When RbTbSe2 (0001)/MnTe (0001), fit 2 is calculated with r2SCAN+rVV10, the work of separation is 0.312 J m-2, the minimum distance across the interface d_min is 3.90 Å and the interface dipole (ID) is -3.06 eV.
When orthorhombic BaTiO3 (100)/InSe (0001) (P63/mmc) is calculated with r2SCAN+rVV10, the work of separation is 0.338 J m-2, the minimum distance across the interface d_min is 2.98 Å and the interface dipole (ID) is 0.138 eV.
When Ru2Si (001)/ScSb (100) is calculated with r2SCAN+rVV10, the work of separation is 2.13 J m-2, the minimum distance across the interface d_min is 2.57 Å and the Φ(Ru2Si) − Φ(ScSb) is 0.439 eV.
When Ca(001) on Mo2C(111) (ζ-Fe2N structure) is calculated with r2SCAN+rVV10, the work of separation is 2.23 J m-2, the work of adhesion (capped at twice the metal surface energy) is 1.10 J m-2, the contact angle θ is 0 deg and the interfacial separation is 1.55 Å.